Simulation summary

Mn₆NiGaN₂ (Fm3̄m) | r2SCAN | in-plane strain for the best simple symmetry-conserving match to the nickel (111) substrate: 11.4 %
Mn₃N (P6₃22) | r2SCAN | in-plane strain for the best simple symmetry-conserving match to the nickel (111) substrate: 0.2 %